Computed values

BEEF-vdW on rescaled rev-vdW-DF2 geometries predicts that a substitutional aluminum impurity on a host site 0.8 Å below the stepped (10-15) face of ruthenium (remark: the same calculation in rev-vdW-DF2 missed its lab check on pure metals) has a substitution energy (Al taken from solid Al, Ru returned to solid Ru) of -1.56 eV and a segregation energy (from the like site 3.9 Å deep, negative if this site is favored) of -0.76 eV.
DD-PBE0 on HSE06 geometries gives the La_{Hf}–H_{i} center in monoclinic HfO2 (space group P2_1/c, no. 14) (charge +1, spin 1/2, about C1 symmetry, nucleus: O with 1 O at 2.09 Å and 4 Hf at 2.20 to 2.47 Å, 2.09 Å from the atom with the most spin) an isotropic ¹⁷O hyperfine coupling a of -72.4 MHz, an axial ¹⁷O hyperfine coupling b (A∥ = a + 2b) of -73.4 MHz, a quadrupole coupling eQVzz/h of ¹⁷O of -7.11 MHz and a net spin on the atom (in its Voronoi cell) of 0.451 electrons.
ωB97X-D3(BJ) predicts that gaseous AsMe2⁺ (singlet, cation of: dimethylarsenic) has a Hirshfeld charge on the As atom of 0.68 e and a Hirshfeld charge on each methyl ligand of 0.16 e.
DFT-PBEsol predicts that the band of the C-H stretch of CH2 bonded to C and N (the lower in wavenumber of 2 such; one mode per cell) at the reacting site before the step O-H* + O-Hf(NEtMe)3* → (O)2Hf(NEtMe)2* + HNEtMe (earlier: Hf(NEtMe)4 binds at O-H and loses NEtMe as HNEtMe) on a-SiO2 terminated by OH at an areal density of 4.1 nm⁻² (1.5 nm² surface cell) (remark: such values missed their lab check in r2SCAN+rVV10; one small patch, and a learned potential made the glass) has a harmonic wavenumber of 2861 cm-1.